Computed values

[r2SCAN] LiGd2SiB3O10 (space group P21): formation energy = -3.08 eV/atom
[r2SCAN] As6 Ca3 Cd6 La3 Na1 Se5 (space group P3m1, trigonal): volume = 27.0 Å³/atom
[r²SCAN+rVV10] H1 Li1 O4 Te1 (space group Pc, monoclinic), (101)-oriented surface (remark: may be polar): surface energy = 0.77 J/m2
[r2SCAN] Al3 Er1 Pt2 (space group P6/mmm, hexagonal): formation energy = -1.16 eV/atom
[r2SCAN] Sn1 Zr3 (space group Pm-3m, cubic), (211)-oriented surface: work function = 3.75 eV
[r2SCAN] N4 O1 Sc5 (space group I4/m, tetragonal), (310)-oriented surface: work function = 2.01 eV
[r²SCAN+rVV10] Tl2ThTe3 (space group Fddd): net magnetic moment = 0.00 μB/atom
[r2SCAN] Mn15 Nb15 Si1 V1 (space group R3m, rhombohedral), (10-11)-oriented surface, spin polarisation off: surface energy = 2.97 J/m2
[HSE06] In2 Mg3 Sn1 Te8 (space group P-4, tetragonal): computed least direct gap = 1.18 eV
[r²SCAN+rVV10] Cd21 Li2 Pb1 Se24 (space group R3, rhombohedral): shear modulus = 13 GPa, Young's modulus = 36 GPa
[r2SCAN] Ca1 Hf2 N3 (space group P-3m1, trigonal), (01-12)-oriented surface: surface energy = 1.36 J/m2
[r²SCAN+U] CaCrO3 (space group Pnma): density = 4.44 g/cm³, energy above competing phases = 46 meV/atom